First-principles data

1. gaseous Mo(PMe3)⁻, sextet, in loosely held pieces, anion of: (trimethylphosphine)molybdenum: ωB97X-D3(BJ) Mo-P distance 5.031 Å
2. the gas-phase protolysis MoCl4 + PH3 → Mo(PH2)Cl3 + HCl: ωB97X-D3(BJ) Mo-P distance (new bond in the first product) 2.39 Å, Mo-P Mayer bond order (new bond in the first product) 1.18, Hirshfeld charge on the Mo in the first product 0.54 e, H-Cl distance (new bond in the second product) 1.28 Å, H-Cl Mayer bond order (new bond in the second product) 0.99